Ni2RhTi (I4/mmm) by r²SCAN+rVV10 -> atomic volume 12.3 Å3/atom
RhSc6P2 (P-62m) by r²SCAN+D3(BJ)-ATM -> atomic volume 19.0 Å3/atom
Zn2Cd3SSe4 (R3m) by HISS -> atomic volume 25.4 Å3/atom
Mg2CaNSb (P4/mmm) by r²SCAN -> atomic volume 18.6 Å3/atom
Zr2Au4Se3S3 (Cm) by GGA-PBEsol -> atomic volume 24.3 Å3/atom
Ba2ZnPb (Fm-3m) by PBEsol+SOC -> atomic volume 35.1 Å3/atom
ZrSeS (P2/m) by r²SCAN+D3(BJ) -> atomic volume 24.2 Å3/atom
GaIn5P4Sb2 (C222) by N12 -> atomic volume 26.9 Å3/atom